Calculations on GdCd11O7NS4 in P1 with r²SCAN yield a density of 5.99 g cm⁻³, a formation energy with respect to competing phases of 172 meV/atom and an atomization energy per atom of 3.24 eV atom⁻¹.